free-standing ZrO2 slab (parent phase: monoclinic P21/c, orientation: (111), cation layers: 6), unpassivated, 1 Ge on Zr sites per 49 Å² surface cell, dopants in the top cation layer / LDA on r²SCAN+rVV10 geometries (remark: not checked against measurements; includes a lasting rearrangement of the host) / solution energy (taking up rutile GeO2 and giving off monoclinic ZrO2) 0.340 eV per Ge / change on doping in the vacuum-level step (face near the dopants minus far face) 0.38 eV
a free-standing (110) film of 6 cation layers cut from rutile (P42/mnm) SnO2, 2×1 cell, bare, doped with 1 Ge for Sn per 43 Å² cell, dopants in the outermost cation layer / r²SCAN+rVV10 (remark: not checked against measurements) / solution energy (taking up rutile GeO2 and giving off rutile SnO2) 0.416 eV per Ge / change on doping in the vacuum-level step (face near the dopants minus far face) 0.22 eV
free-standing (001) slab of antipolar orthorhombic (Pbca) Hf0.5Zr0.5O2 with 6 cation layers, indexed on a 10.0 × 5.2 × 5.1 Å cell, Hf and Zr in alternate planes, bare, doped with 1 Ge for Hf per 53 Å² cell, dopants in the second cation layer / r²SCAN+rVV10 (remark: not checked against measurements) / solution energy (taking up rutile GeO2 and giving off monoclinic HfO2) 0.417 eV per Ge / change on doping in the vacuum-level step (face near the dopants minus far face) 0.98 eV